First-principles data

[DFT-PBEsol] NiPtSi4 (P4/mmm): density of states within about 0.4 eV of the Fermi level = 0.297 states/eV per atom, energy of mixing from NiSi2 and PtSi2 in the Fm-3m structure = 27.57 meV/atom
[DFT (LDA)] HfO2 (Pbcn), (100) surface, 9.8 Å film: electron affinity = 3.70 eV [experimental value: HfO2 (phase not stated): electron affinity = 2.7 eV]
[optB86b-vdW] Cr6GaGe (Pm-3), Pb-on-Ga substitution, 1/4 substitution (remark: doubtful: it includes the strain energy of another functional's geometry): substitution energy = 3.00 eV
[DFT-r2SCAN] Ba2YS3 (C2/m): formation energy = -2.36 eV/atom